Computed values

Formula & Symmetry & System & Functional & Result \\
\hline
CdSn4Te5 & #87 & (100) facet, 19.7 Å thick layer & PBEsol & N(E) within ~0.2 eV of EF 0.118 states/eV per atom \\
GeNbTa & #62 & (001) facet, 4.2 Å thick layer & BEEF-vdW & N(E) within ~0.2 eV of EF 0.599 states/eV per atom \\
MgSr2Zn & #225 & - & r2SCAN+D3(BJ)-ATM & N(E) within ~0.2 eV of EF 0.746 states/eV per atom; mean Fermi speed 4.974 10⁵ m/s \\
AgAlZr & #63 & (010) facet, 8.0 Å thick layer & HSE06 & N(E) within ~0.2 eV of EF 0.389 states/eV per atom \\
MnCuGa & P-6m2 & (11-20) surface, 8.1 Å film & PBEsol & N(E) within ~0.2 eV of EF 0.709 states/eV per atom; near-EF spin polarization -45.77 %; largest atomic spin magnetic moment 3.350 Bohr magnetons \\
C2InSc4Sn & #187 & - & AM05 & N(E) within ~0.2 eV of EF 0.470 states/eV per atom \\
MnP-type NiSi & - & (001) facet, 5.5 Å thick layer & PBEsol & N(E) within ~0.2 eV of EF 0.590 states/eV per atom \\
AgCuGa4 & #123 & (101) facet, 6.8 Å thick layer & EV93 & N(E) within ~0.2 eV of EF 0.444 states/eV per atom \\
Ba2AgCu & P21/m & - & PBEsol & N(E) within ~0.2 eV of EF 0.749 states/eV per atom; isotropic shear modulus μ (Hill approximation) 11.20 GPa; E_VRH 28.77 GPa; isotropic Poisson ratio (VRH) 0.285; isotropic aggregate VP 2.555 km/s; aggregate shear-wave velocity VS 1.402 km/s \\
AgCuLa2 & #31 & - & BLYP & N(E) within ~0.2 eV of EF 0.803 states/eV per atom \\
Cu2SmSn2 & #129 & - & HSE06 & N(E) within ~0.2 eV of EF 0.453 states/eV per atom; near-EF spin polarization 11.12 %; largest atomic spin magnetic moment 5.857 Bohr magnetons \\
CoNi5 & #123 & (101) facet, 4.8 Å thick layer & PBEsol & N(E) within ~0.2 eV of EF 1.594 states/eV per atom; near-EF spin polarization -78.72 %; largest atomic spin magnetic moment 1.882 Bohr magnetons \\